Computed values

Calculations on the (11-20) facet of PbGe<sub>2</sub>C [P-6m2] (3.9 Å thick film) with DFT (PBE) yield a specific surface energy of 0.7 J/m².

With PBE+D3(BJ), we obtain for the neutral O<sub>i</sub> defect in W<sub>2</sub>MoS<sub>6</sub> [Cm] (27-atom simulation cell) a max. displacement of host atoms of 0.803 Å.